GaCH3Te (P3m1) | DFT-HSE06 | calculated band gap 3.02 eV
GdYSiO5 (P21/c, #14) | DFT-HSE06 | calculated least direct gap 6.64 eV | density 5.78 g/cm³ | energy above competing phases 15 meV/atom